First-principles data

r2SCAN+rVV10 gives Bi2Cr4V3Te6 (P-3m1) a heat of formation of -0.31 eV per atom.

r²SCAN gives TiIn2C (P3m1) a heat of formation of -0.14 eV per atom.

r²SCAN predicts that GaAlO3 (R32) has a modulus of rigidity (G) of 129 GPa and a modulus of elasticity of 330 GPa.

r²SCAN gives Sr3AuPO2 (P3) a heat of formation of -2.01 eV per atom.

r²SCAN gives Cu2TaAl (C2/m) a density of 10.12 g/cm³, a formation energy ΔE_cp relative to the most competing phases of 69 meV/atom, a cohesion energy of 5.01 eV per atom and a total DOS at the Fermi energy of 0.40 per eV per atom.

r²SCAN predicts that ZnBeBPN4 (I-4) has an electronic part of the relative permittivity at the r²SCAN level of 4.81.

r²SCAN predicts that La2Pd12Si7 (P-3) has a compression modulus of 155 GPa.

HSE gives Rb2ScSbSe4 (R-3m) a computed VBM–CBM gap of 1.50 eV.

r²SCAN predicts that MnCoRu6 (Pmm2) has a maximum atomic magnetic moment μ_max of 3.47 μ_B, a magnetisation μ_0M of 0.00 T, an abs(P(E_F)) of 0.00 % and an E(lowest non-FM order) − E(FM) of -98 meV per magnetic atom.

a test of r2SCAN+U's magnetic order (no splitting calculated) gives GaV2O5 (P-1) (remark: not an altermagnet) an average altermagnetic splitting ⟨ΔE⟩ from HSE06 of 0.000 eV.

r2SCAN+rVV10 gives Si2O3I2 (P321) a magnetic moment per atom of 0.00 Bohr magnetons per atom.

r²SCAN gives CdCr2S3 (Cc) a heat of formation of -0.70 eV per atom.